Q: What does optB88-vdW//rev-vdW-DF2 give for the reaction CoCp(CO)2* → Co(CO)2* + (Cp)* on Si-terminated CoSi2(111) precovered with 8.1 H per nm² (1.49 nm² cell) (remark: the same calculation in rev-vdW-DF2 missed its lab check on clean surfaces' barriers; the layer has a lower arrangement that the search missed; DFT didn't follow the whole path)?
A: The forward activation barrier from the adsorbed reactant is 0.70 eV and the E<sub>a</sub>,app (from the gas-phase reactant) is -0.90 eV.

Task: estimate the optB88-vdW//rev-vdW-DF2 result for the loss of one F atom from adsorbed IrF<sub>6</sub> to the Ir(211) surface, leaving IrF<sub>5</sub>* and F*, at an aluminum precoverage of 3.7 atoms per nm² (1.09 nm² cell) (remark: the same calculation in rev-vdW-DF2 missed its lab check on clean surfaces' barriers; the surface itself rearranges; it may split as it lands).
Answer: forward activation barrier from the adsorbed reactant 0.00 eV

Task: estimate the rev-vdW-DF2 result for cleavage of CH<sub>3</sub>NH* into CH<sub>3</sub>N* + H* on a D0₂₃ ZrAl<sub>3</sub>(110) slab terminated by Al (remark: this method missed its lab check).
Answer: forward activation barrier from the adsorbed reactant 1.34 eV

Q: What does r²SCAN+rVV10//rev-vdW-DF2 give for the reaction Ni(dmap)2* → Ni(dmap)* + dmap* on Ni/Si-terminated NiSi(111) (dmap: 1-dimethylamino-2-propoxide) (remark: the same calculation in rev-vdW-DF2 missed its lab check)?
A: The forward activation barrier from the adsorbed reactant is 0.39 eV and the E<sub>a</sub>,app (from the gas-phase reactant) is -4.68 eV.

Task: estimate the RPBE//rev-vdW-DF2 result for the conversion of surface-bound HCHO to surface-bound HCO and one H adatom on Mo(110) with acac preadsorbed at an areal density of 2.3 nm⁻² (1.75 nm² cell, acac: acetylacetonate) (remark: the layer has a lower arrangement that the search missed).
Answer: forward activation barrier from the adsorbed reactant 0.09 eV

Q: What does r²SCAN+rVV10//rev-vdW-DF2 give for the reaction Rh(acac)(cod)* → Rh(cyclo[CCH2CH2CHCHCH2CH2CH])(acac)* + H* on Rh(211) precovered with 7.9 NH per nm² (1.78 nm² cell, acac: acetylacetonate, cod: 1,5-cyclooctadiene) (remark: the same calculation in rev-vdW-DF2 missed its lab check on clean surfaces' barriers; the surface itself rearranges; the layer rearranges into a higher form than its reference, and a lower one may exist; the slab's lower magnetic state isn't used)?
A: The forward activation barrier from the adsorbed reactant is 1.09 eV.

Task: estimate the r²SCAN+rVV10//rev-vdW-DF2 result for the dissociation of adsorbed Cp into adsorbed cyclo[CCHCHCHCH] and an adsorbed H atom on the Al-terminated NiAl(100) surface (remark: the same calculation in rev-vdW-DF2 missed its lab check; a much lower path may exist).
Answer: forward activation barrier from the adsorbed reactant 1.56 eV

Task: estimate the r²SCAN+rVV10//rev-vdW-DF2 result for the CHCCHC* → CCHCC* + H* step on the (101) face of Al/Cu-terminated θ-CuAl<sub>2</sub> (remark: the same calculation in rev-vdW-DF2 missed its lab check).
Answer: forward activation barrier from the adsorbed reactant 1.61 eV

Q: What does r²SCAN+rVV10//rev-vdW-DF2 give for the reaction Ru(CH3C(O)CHC(CH2)O)(acac)(CO)2* → Ru(acac)(CO)2* + CH3C(O)CHC(CH2)O* on Al/Ru-terminated RuAl(110) (acac: acetylacetonate) (remark: the same calculation in rev-vdW-DF2 missed its lab check; the barrier may be far too high, as the path may not begin at the reactant's lowest pose; the slab's lower magnetic state isn't used)?
A: The forward activation barrier from the adsorbed reactant is 0.71 eV.

Q: What does optB88-vdW//rev-vdW-DF2 give for the elementary step CH<sub>3</sub>CH<sub>2</sub>I* → CH<sub>3</sub>CHI* + H* on CH<sub>3</sub>-covered Ru(0001) with 5.9 preadsorbed CH<sub>3</sub> per nm² (1.02 nm² cell) (remark: the same calculation in rev-vdW-DF2 missed its lab check on clean surfaces' barriers; the barrier may be too high, as the path starts above the reactants' lowest state)?
A: The forward activation barrier from the adsorbed reactant is 1.03 eV.

Task: estimate the r²SCAN+rVV10//rev-vdW-DF2 result for the surface reaction SiH<sub>4</sub>(ads) → SiH<sub>3</sub>(ads) + H(ads) on Co/Si-terminated CoSi(100) initially covered with PF<sub>3</sub> at 4.3 per nm² (1.17 nm² cell) (remark: the same calculation in rev-vdW-DF2 missed its lab check on clean surfaces' barriers; the slab's lower magnetic state isn't used).
Answer: forward activation barrier from the adsorbed reactant 0.11 eV, reverse activation energy relative to the separately adsorbed products 0.38 eV and E<sub>a</sub>,app (from the gas-phase reactant) -1.10 eV